Calculated properties

DFT-r2SCAN gives tetragonal Hf5FeRu4 (space group P4/mmm, #123) a maximum sphere-projected spin moment of 1.17 μB.
DFT-HSE06 predicts that CsCl-type cadmium oxide has a computed energy band gap of 0.00 eV. When CdO (phase not stated) is measured, the optical gap is 2.1 eV (table mostly from optical gaps).
DFT-r2SCAN gives cubic V3Zn2C (space group P4_132, #213) an ε′(633 nm) of -0.08 and an optical dielectric constant (imaginary part, 633 nm) of 22.
DFT-r2SCAN gives tetragonal nickel germanide (NiGe) (space group P4/nmm, #129) an incompressibility of 150 GPa.